Simulation summary

When an atomic carbon overlayer on ZrSi₂(021) (Si termination, c < a < b) (0.92 nm² cell) is calculated with r2SCAN+rVV10//rev-vdW-DF2 (remark: not checked against measurements; the surface itself rearranges), the integral formation energy per adsorbate at 8.7 nm⁻², CH₄(g)/H₂(g) references is 2.06 eV, the integral formation energy per adsorbate at 10.9 nm⁻², CH₄(g)/H₂(g) references is 2.09 eV and the integral formation energy per adsorbate at 12.0 nm⁻², CH₄(g)/H₂(g) references is 2.26 eV.
We ran optB88-vdW//rev-vdW-DF2 on adsorbed O atoms on the Ni-terminated δ-Ni₂Si(100) facet (b < a < c setting) (1.05 nm² cell) (remark: not checked against measurements) and found that its average formation energy per adsorbed species at 1.0 per square nanometre, relative to O₂ in the gas phase is -2.74 eV, its average formation energy per adsorbed species at 3.8 per square nanometre, relative to O₂ in the gas phase is -2.72 eV and its average formation energy per adsorbed species at 5.7 per square nanometre, relative to O₂ in the gas phase is -2.62 eV.
We ran RPBE//rev-vdW-DF2 on HCOO adlayer on the Ni(111) surface (0.85 nm² cell) (remark: not checked against measurements; a forced packing, past saturation) and found that its E_f/adsorbate (mean) at 10.6 per nm², gas references H₂O, CH₄ and H₂ is 3.12 eV.
When an adlayer of EtCp on Si-terminated IrSi(011) (axes b < a < c) (1.57 nm² cell) is calculated with optB88-vdW//rev-vdW-DF2 (remark: not checked against measurements), the integral formation energy per adsorbate at 0.6 nm⁻², CH₄(g)/H₂(g) references is 5.81 eV, the integral formation energy per adsorbate at 1.3 nm⁻², CH₄(g)/H₂(g) references is 5.76 eV, the integral formation energy per adsorbate at 1.9 nm⁻², CH₄(g)/H₂(g) references is 5.76 eV, the integral formation energy per adsorbate at 2.5 nm⁻², CH₄(g)/H₂(g) references is 5.73 eV, the integral formation energy per adsorbate at 3.2 nm⁻², CH₄(g)/H₂(g) references is 5.87 eV and the integral formation energy per adsorbate at 3.8 nm⁻², CH₄(g)/H₂(g) references is 6.05 eV.
When NH overlayer on CoSi₂(110) with both Co and Si exposed (1.21 nm² cell) is calculated with RPBE//rev-vdW-DF2 (remark: not checked against measurements; the surface itself rearranges; the thin slab's top layer has slid), the integral formation energy per adsorbate at 15.7 nm⁻², NH₃(g)/H₂(g) references is 0.42 eV.
We ran RPBE//rev-vdW-DF2 on an adlayer of RhCp on Rh(211) (1.78 nm² cell) (remark: not checked against measurements) and found that its average formation energy per adsorbate with respect to solid Rh, CH₄ gas and H₂ gas, 0.6 adsorbates/nm² is 5.56 eV, its average formation energy per adsorbate with respect to solid Rh, CH₄ gas and H₂ gas, 1.1 adsorbates/nm² is 5.55 eV, its average formation energy per adsorbate with respect to solid Rh, CH₄ gas and H₂ gas, 1.7 adsorbates/nm² is 5.89 eV, its average formation energy per adsorbate with respect to solid Rh, CH₄ gas and H₂ gas, 2.2 adsorbates/nm² is 5.86 eV, its average formation energy per adsorbate with respect to solid Rh, CH₄ gas and H₂ gas, 2.8 adsorbates/nm² is 5.99 eV and its average formation energy per adsorbate with respect to solid Rh, CH₄ gas and H₂ gas, 3.4 adsorbates/nm² is 6.19 eV.
We ran rev-vdW-DF2 on an adlayer of atomic C on Ru/Si-terminated CsCl-type RuSi(110) (0.97 nm² cell) (remark: not checked against measurements; the surface itself rearranges; lies above a mixture of thinner and denser layers in rev-vdW-DF2) and found that its integral formation energy per adsorbate at 6.2 nm⁻², CH₄(g)/H₂(g) references is 2.62 eV, its integral formation energy per adsorbate at 8.2 nm⁻², CH₄(g)/H₂(g) references is 2.65 eV, its integral formation energy per adsorbate at 10.3 nm⁻², CH₄(g)/H₂(g) references is 2.67 eV and its integral formation energy per adsorbate at 12.3 nm⁻², CH₄(g)/H₂(g) references is 2.66 eV.
When atomic fluorine adsorbed as a layer on Si-terminated Mo₃Si(110) (1.35 nm² cell) is calculated with optB88-vdW//rev-vdW-DF2 (remark: not checked against measurements), the average formation energy per adsorbed species at 0.7 per square nanometre, relative to F₂ in the gas phase is -3.97 eV, the average formation energy per adsorbed species at 3.0 per square nanometre, relative to F₂ in the gas phase is -3.94 eV and the average formation energy per adsorbed species at 5.9 per square nanometre, relative to F₂ in the gas phase is -3.90 eV.